Hf3ZrO2Te2 (P3m1) (on the lattice of Hf3ZrC2Te2) was studied in MACE-MPA-0 (machine-learned potential), where its bulk elastic modulus equals 143 GPa.

Within DFT-PBEsol, rhombohedral LaBaPSe (R3m) is found to have a volume per atom of 31 Å^3/atom.